DFT results

Q: What does LAK on r²SCAN geometries give for the O atom (of those within 4 Å) whose 1s level changes most at interstitial H (charge -1) in amorphous InGaZnO4 (cooled at 3 K/ps) (remark: such values missed their lab check; a learned potential made the glass; most sites include a lasting rearrangement of the glass; most sites probably have a lower form)?
A: The size of the quadrupole coupling C_Q of ¹⁷O (mean over the 5 sites where it's bonded to 1 In and 2 Ga) is 4.82 MHz.

Q: What does optB86b-vdW give for a SnSSe (S-Sn-Se from the bottom) on HfSe2 bilayer in AbC BcA stacking (stacking listed bottom to top, anions in uppercase, layers strained to a common in-plane lattice constant) (remark: not checked against measurements)?
A: The electrostatic potential step (vacuum above minus below) is 193.6 mV, the interlayer shear mode of rigid layers is 12.2 cm-1 and the interlayer breathing mode of rigid layers is 28.3 cm-1.

Task: estimate the hybrid DFT (HSE06) result for Mn on Zr's site in monoclinic ZrO2 (P21/c) (charge +1, spin 2, about C1 symmetry, nucleus: O with 1 Mn at 1.87 Å and 2 Zr at 2.10 Å, 1.87 Å from the atom with the most spin).
Answer: principal ¹⁷O hyperfine value (smallest in size) -1.33 MHz, principal ¹⁷O hyperfine value (middle in size) -7.04 MHz, principal ¹⁷O hyperfine value (largest in size) 8.05 MHz and core-polarization part of the isotropic ¹⁷O hyperfine coupling -0.56 MHz

Task: estimate the rev-vdW-DF2 result for the bond-breaking step HCOOH* → HCOO* + hydrogen adatom on molybdenum (110) with a preadsorbed (CH3)3CN density of 1.7 nm⁻² (1.75 nm² surface supercell) (remark: this method missed its lab check on clean surfaces' barriers; any barrier to entering the layer is left out; further bonds break past the saddle).
Answer: energy of the transition state relative to the gas-phase reactant -1.29 eV

Q: What does r²SCAN+rVV10 give for polar orthorhombic (Pca21) HfO2 with Sr on 3.12% of the cation sites, compensating vacancies on 1.56% of the O sites and uncompensated vacancies on 1.56% of the O sites (stress-free, one quasi-random Hf31SrO62 cell, single domain, axis 1 the long one and 3 along the polarization as counted from fluorite) (remark: not checked against measurements)?
A: The piezoelectric constant e33 is -1.46 C/m², the piezoelectric constant e31 is -1.35 C/m², the piezoelectric constant e32 is -1.45 C/m², the piezoelectric constant e15 is -0.20 C/m² and the piezoelectric constant e24 is 0.59 C/m².

Q: What does non-spin-polarized r²SCAN+rVV10//rev-vdW-DF2 in VASP give for the reaction H2O* + I* → HI* + OH* on η2-CuAl(001) (remark: the same calculation in rev-vdW-DF2 missed its lab check; these minima needn't be the lowest)?
A: The forward barrier from the local minimum just before the transition state is 1.426 eV and the reverse barrier from the local minimum just after the transition state is 0.024 eV.

Task: estimate the transition-state theory on RPBE//r²SCAN+rVV10 result for the etch step (*Ge)(*Si)(*SiH)GeF + HF(g) → (*Ge)(*SiH)GeF2 + *SiH (HF breaking the Ge-Si back bond) on hydrogen-passivated Si0.5Ge0.5(100)-2×1 surface with a single H bonded to every dimer atom (Ge bound before reaction to one F (1.77 Å), two Si (2.40 and 2.46 Å) and another Ge (2.44 Å), of which the 2.40 Å bond breaks, 1.22 nm² in-plane cell) (remark: r2SCAN+rVV10 missed its lab check on barriers; one random arrangement of the alloy).
Answer: log10 of the rate of crossing the barrier in s⁻¹ (from the gas at 1 Torr, per free site, 25 °C) -22.9, log10 of the rate of crossing the barrier in s⁻¹ (from the gas at 1 Torr, per free site, 250 °C) -11.8, log10 of the rate of crossing the barrier in s⁻¹ (from the gas at 1 Torr, per free site, 600 °C) -5.8 and log10 of the rate constant of crossing the barrier in s⁻¹ (from the adsorbed state, 25 °C) -15.7

Task: estimate the DFT (PBEsol) result for (Y, V) co-doped rutile TiO2 with 1 Y and 1 V on Ti sites in 16 formula units (minimum-energy configuration among those examined, no residual stress, sp. gr. Cm) (remark: not checked against measurements; the rutile cell can't hold a distortion that may lower it; its symmetry isn't settled; a negative frequency is imaginary).
Answer: lowest zone-center optical phonon (48-atom cell, no LO-TO splitting) -4 cm-1 and highest zone-center optical phonon (48-atom cell, no LO-TO splitting) 832 cm-1